## TiTaRu2 [P4/mmm]
PET-MAD-S 1.6 (machine-learned potential) results
shear modulus (Hill average): 76.98 GPa
Young's modulus (Hill average): 199.2 GPa
elastic constant C11: 252.1 GPa
elastic constant C12: 110.2 GPa
elastic constant C13: 121.0 GPa
elastic constant C33: 242.1 GPa

## ordered Al0.25In0.5Ga0.25N [Cm]
PBE results
volume: 13.5 Å³/atom

## ordered Na2S0.5Se0.5 [P4/mmm], (101)-oriented surface, 11.5 Å film
PBE+D3(BJ) results
electron affinity: 1.74 eV

## ordered In0.25Al0.75As [Cm]
PBEsol results
lattice constant a: 13.55 Å
lattice constant b: 4.087 Å
lattice constant c: 7.076 Å
β of the conventional cell: 100.0 °